First-principles data

PBE0-D3(BJ)//ωB97X-D3(BJ) predicts that the gas-phase dissociative ionization e⁻ + SiH3(SMe) → SiH2(SMe) + H⁺ + 2 e⁻ (remark: not checked against measurements) has a thermochemical onset at 0 K of 17.22 eV.